ordered Hf0.75Zr0.25O2 (space group I-42m, tetragonal) was studied in SevenNet-l3i5 (machine-learned potential), where its mean atomic volume equals 11.4 Å³/atom.
V3Rh2 (space group I4/mmm) was studied in GGA-PBEsol, where its lowest zone-center optical phonon frequency (negative if imaginary) equals 97.00 cm-1.
Within optB88-vdW, neutral gallium on the indium site in ordered In0.25Ga0.75N (space group Pmm2, orthorhombic) (32-atom cell, from the pure elements) (remark: doubtful: it includes the strain energy of another functional's geometry) is found to have a defect formation energy of -1.61 eV.
Within TASK, Sr4SiGe3F4 (space group Pm) is found to have a reciprocal of the direction-averaged inverse hole effective mass of 1.456 m₀.
A neutral Se vacancy (site 2 of 2) in HgZn7S6Se2 (space group P3m1) (48-atom cell, from the pure elements) was studied in HSE (remark: doubtful: it includes the strain energy of another functional's geometry), where its defect formation energy equals 3.63 eV.
Within GGA-PBEsol, B1 Ga1 In1 Sb3 (100) (space group Imm2, orthorhombic) (6.2 Å film) is found to have an electronic density of states near the Fermi level (within about 0.2 eV) of 0.185 states/eV per atom.
Within GGA-PBEsol, a phosphorus-on-selenium substitution (site 2 of 2) in ordered PbS0.125Se0.75Te0.125 (space group Cmmm, orthorhombic) (1 in 12) is found to have a substitution energy of 1.71 eV.
A neutral calcium-site vacancy (6-fold site) in Ag1 Ca2 O8 Rh3 (space group R3m, rhombohedral) (56-atom cell) was studied in HSE12s (remark: doubtful: the k-mesh, or the interpolation on it, may be too coarse), where its computed max. energy gap near E_F equals 0.843 eV and its computed ε(lowest unoccupied) − ε(highest occupied) equals 0.843 eV.
Within GGA-PBEsol, B1 Br3 Cl2 Sc4 (space group C2/m, monoclinic) is found to have an E_f of -1.61 eV per atom.
Within r²SCAN, a neutral zirconium-site vacancy (next to 4 In and 8 Zr) in Hf1 In1 Zr6 (space group P4/mmm, tetragonal) (32-atom cell) is found to have an electronic density of states near the Fermi level (within about 0.4 eV) of 1.141 states/eV per atom.
A (001) film of SrGe (about 10 Å thick) was studied in r²SCAN, where its computed bandgap equals 0.00 eV.
Within SevenNet-l3i5 (machine-learned potential), Ru6 Sb1 Ti5 (space group Immm, orthorhombic) (remark: without LO-TO splitting) is found to have an ω_max(Γ) of 257 cm-1.
A magnesium-on-titanium substitution in C4 Nb4 Ti1 W1 (space group P-1, triclinic) (1 in 4) was studied in r²SCAN, where its lattice parameter along the a axis equals 3.136 angstrom, its lattice constant b equals 5.428 angstrom, its unit-cell edge length c equals 7.596 angstrom, its average distance from the dopant site to its 6 nearest neighbors equals 2.246 angstrom and its volume change per atom equals 0.407 %.
A neutral oxygen-site vacancy (site 4 of 4) in ordered Hf0.5Ti0.5SiO4 (space group P3, trigonal) (36-atom cell, from the pure elements) was studied in GGA-PBEsol, where its defect formation energy equals 5.71 eV.
Within r²SCAN, Heusler-type Mn3Si is found to have an electronic density of states near the Fermi level (within about 0.4 eV) of 0.633 states/eV per atom, a DOS spin polarization near E_F of -37.66 % and a highest spin magnetic moment among all atomic sites of 1.700 Bohr magnetons. In experiments on it, the ordered moment is 0.19 μB (D0_3, for Mn, 4.2 K, B/D sites).
A lanthanum-on-yttrium substitution (next to 10 Ga and 3 Ni) in Ga4 Ni1 Ru1 Y2 (space group Amm2, orthorhombic) (1 in 8) was studied in vdW-DF-C09, where its electronic density of states near the Fermi level (within about 0.4 eV) equals 0.614 states/eV per atom.
Within r²SCAN, an antimony-on-tellurium substitution (site 1 of 4) in ordered Cd0.8Zn0.2S0.2Te0.8 (space group R3m, rhombohedral) (1 in 16) is found to have a lattice parameter along the a axis of 4.456 angstrom, a unit-cell edge length c of 55.33 angstrom, an average distance from the dopant site to its 4 nearest neighbors of 2.758 angstrom and a volume change per atom of -0.301 %.
An aluminum-on-zinc substitution in Au1 Mg1 Zn2 (space group I4/mmm, tetragonal) (1 in 16) was studied in PET-OMAD-S (machine-learned potential), where its substitution energy equals 0.13 eV.
Ga1 Sr2 Te4 (space group P21/m, monoclinic) was studied in GGA-PBEsol, where its mean atomic volume equals 32.2 Å³/atom.
Cd3AlGa2Bi3Te3 (space group Cm) was studied in AM05 (remark: doubtful: it includes the strain energy of another functional's geometry), where its E_f equals -0.16 eV per atom.
Within SevenNet-0 (machine-learned potential), a thallium-on-aluminum substitution in Al1 Ni4 U1 (space group F-43m, cubic) (1 in 4) is found to have a substitution energy of 1.37 eV.
A (010) film of As1 Sc1 Te1 (about 8 Å thick (on the ordered crystal's own axes), with P for the outermost As) was studied in HSEsol, where its ionisation energy equals 4.67 eV.
Within GGA-PBEsol, a gallium-on-nickel substitution in Au1 Mn1 Ni1 Pd1 (space group I-4m2, tetragonal) (1 in 8) (remark: doubtful) is found to have an electronic density of states near the Fermi level (within about 0.4 eV) of 0.762 states/eV per atom, a highest spin magnetic moment among all atomic sites of 3.741 Bohr magnetons and a DOS spin polarization near E_F of 1.84 %.
Within r²SCAN, a molybdenum-on-iron substitution in Fe1 Pd3 (space group P63/mmc, hexagonal) (1 in 6) is found to have an electronic density of states near the Fermi level (within about 0.4 eV) of 0.695 states/eV per atom, a DOS spin polarization near E_F of -39.56 %, a net spin magnetization integrated over the cell of 21.96 Bohr magnetons and a highest spin magnetic moment among all atomic sites of 3.632 Bohr magnetons.
A tantalum-on-titanium substitution in Co1 Ir1 Ti2 (space group R-3m, rhombohedral) (1 in 16) was studied in PBEsol+DMFT, where its largest long-lived d-shell local moment in the paramagnetic state equals 0.856 Bohr magnetons and its largest instantaneous d-shell magnetic moment equals 1.601 Bohr magnetons.
Within PBEsol+D3(BJ), O3 Se1 Sr1 (001) (space group P21/m, monoclinic) (12.5 Å film) is found to have an ionisation energy of 5.62 eV.
An aluminum-on-germanium substitution in ordered Sn0.5Ge2Si0.5N4 (space group I-4, tetragonal) (1 in 8) was studied in SevenNet-l3i5 (machine-learned potential), where its substitution energy equals -1.42 eV.
Within HSE, Ce1 O6 Ti2 (11-20) (space group P-31m, trigonal) (5.1 Å film) is found to have a mean nearest-neighbour distance of 1.859 angstrom, a height difference between the highest and lowest nuclei in the film of 4.021 angstrom and a minimum interatomic distance of 1.796 angstrom.
SrNi2Ge2 (space group I4/mmm) was studied in r2SCAN+rVV10, where its mean atomic volume equals 17.5 Å³/atom.
Within GGA-PBEsol, the (11-20) surface of CoPt3Ni3 (space group R3m) (4.0 Å film) is found to have a surface energy of 2.41 J/m^2.
Ca1 Ge6 Mn4 (space group I-42m, tetragonal) was studied in r²SCAN, where its net magnetization equals 0.75 μ_B/atom.
Within rev-vdW-DF2, ordered SiSe0.75S0.25 (space group P1, triclinic) is found to have an energy of mixing ΔE_mix (reference states: SiSe and SiS, both in space group Cmc21) of 3.097 meV/atom.